Calculated properties

crystal	space group	system	functional	remark	result
Ni2Al3	P-3m1	In diffusion by exchange with a vacancy, occupying the Al lattice site, associated with a missing Al atom	optB86b-vdW on r2SCAN geometries	not checked against measurements; an upper bound; activation energies built on it missed their lab check	migration barrier within the (001) plane 1.06 eV; upper bound on the migration barrier for three-dimensional diffusion 1.51 eV; E_saddle,max (solute hops) − E_min (solute–vacancy pair) 0.56 eV
bare NiSi(010), in the setting Pnma, whose b is the shortest axis	-	O atom (bonded to C; one of 5 alike) of intact adsorbed Cr(CO)6, coverage 0.89 per nm²	PBEsol ΔSCF on r2SCAN+rVV10 geometries	not checked against measurements; the thin slab distorts; the surface is metastable, as it has a lower form; at best metastable, as a reacted form is lower	O 1s binding energy shift relative to O bonded to C in gas-phase Cr(CO)6 (work function of the adsorbate-free surface added) -2.36 eV
a single Ag adatom on bare ZrN(100)	-	-	transition-state theory on r2SCAN+rVV10	this method missed its lab check on barriers; the program warned about an electronic state; only a scale, as the barrier is under 3 kT	rate constant k_hop(100 °C) per path, easiest direction 1.1e+11 s⁻¹; rate constant k_hop(250 °C) per path, easiest direction 2.4e+11 s⁻¹; rate constant k_hop(400 °C) per path, easiest direction 3.6e+11 s⁻¹
(0001)-oriented β-Si3N4 covered by NH2 and NH species at respective areal densities of 6.0 and 6.0 per nm²	-	etch step (*N)2SiF2 + PF3(g) → (*N)SiF3 + *N(PF2) (PF3 breaking the Si-N back bond; once the site has reacted with 1 HF; the site also has a dative bond to *NH2), in-plane cell area of 1.50 nm²	RPBE//r2SCAN+rVV10	r2SCAN+rVV10 missed its lab check on barriers; other bonds change too	forward barrier from the adsorbed state 3.08 eV; relative TS energy (separated reactants = 0) 3.10 eV; back-reaction barrier from an intermediate 1.48 eV
amorphous InGaZnO_x (In/Ga/Zn molar ratio 4/1/1)	-	O atom (neighbours Ga at 1.90 Å (which has 3 O), In at 2.12 Å (5 O), In at 2.47 Å (6 O); 3.36 Å from the defect) at an O vacancy holding one H (charge 0; as H on metal; the missing O was bonded to 3 In; nearest metals In at 1.9 Å, In at 2.3 Å, In at 2.8 Å, In at 3.1 Å and Ga at 3.1 Å)	HSE06 on r2SCAN geometries	not checked against measurements; a learned potential made the glass; the structure isn't a minimum in HSE06; this form is never the stable one in HSE06	¹⁷O isotropic hyperfine coupling constant -67.0 MHz; smallest-magnitude principal value of the ¹⁷O hyperfine tensor -49.0 MHz; principal ¹⁷O hyperfine coupling constant of intermediate magnitude -49.0 MHz; principal value of A(¹⁷O) with the largest magnitude -104 MHz
quartz (silica)	P3221	Os at the Si position (OsSi), charge +2, spin 1, about C2 symmetry, nucleus: Os with 4 O at 1.77 to 1.78 Å, part of the defect and with the most spin	r2SCAN on HSE06 geometries	transition-metal guests' couplings missed their lab check; the ground state is unsure; the orbital term is left out, and may be large; the isotropic part lacks core polarization; in a test radical the isotropic part was over 25% off the all-electron value	¹⁸⁹Os anisotropic hyperfine parameter b (A_∥ = a + 2b) -9.56 MHz
HfZrO4 (HZO)	Pc	Au at the Hf position (AuHf), polar orthorhombic phase, Hf and Zr in alternate (001) planes, charge 0, spin 1/2, about C1 symmetry, nucleus: Zr with 7 O at 2.02 to 2.26 Å, 2.13 Å from the atom with the most spin	HSE06	-	∫(ρ↑ − ρ↓) dV over the atom's Voronoi cell -0.007 electrons; net s-electron spin within the atom's projector augmented-wave sphere -0.001 electrons; d-projected spin magnetization within the atom's PAW sphere -0.005 electrons
4H-silicon carbide	-	Si-on-C antisite complexed with a Si-on-C antisite (SiC–SiC), 4H, q = 0, sites: C (4 Si at 1.89 Å) and C (4 Si at 1.88–1.90 Å)	r2SCAN	such values missed their lab check; the frozen core may make Si's shifts 10 to 20% too large	initial-state Si 2p core-level binding energy shift relative to the pristine crystal for an atom 3.5 Å from the defect center -0.54 eV
monoclinic hafnia	-	La at the Hf position complexed with a Cu interstitial (La_Hf–Cu_i), net spin moment: 1 μB for charge +1, 0 μB for charge 0	HISS	-	mass-weighted structural difference ΔQ = (Σ m_i ΔR_i²)^½ between charge states +1 and 0 6.47 amu^½ Å; maximum atomic displacement between charge states +1 and 0 0.66 Å
β-gallium(III) oxide	C2/m	Ir at the Ga position (IrGa), most stable geometry for each charge state	DD-r2SCAN	not checked against measurements	defect relaxation volume in charge state +1 at E_F = E_VBM 2.9 Å^3; relaxation volume (charge state +1, electron reservoir at the CBM) 10.0 Å^3
a-Ga-Zn-O (cation ratio Ga:Zn = 1:2)	-	Zn atom (bonded to 3 O; to 4 O without the defect; 1.54 Å from the defect) at an O vacancy (charge 0; the missing O was bonded to 2 Ga and 2 Zn; nearest metals Ga at 1.5 Å, Zn at 1.5 Å, Ga at 1.9 Å, Zn at 2.9 Å and Ga at 3.5 Å)	LAK on r2SCAN geometries	such values missed their lab check; a learned potential made the glass	⁶⁷Zn quadrupolar coupling constant C_Q -11.3 MHz
oxidative addition reaction CuI + H2O → CuH(OH)I in the gas phase	-	-	ωB97X-D3(BJ)	-	Cu partial charge in the first reactant (Hirshfeld scheme) 0.36 e; internuclear distance of the reacting O–H bond in the second reactant 0.96 Å; Mayer bond order of the reacting O-H bond in the second reactant 1.00; Hirshfeld charge of the oxygen atom in the second reactant -0.33 e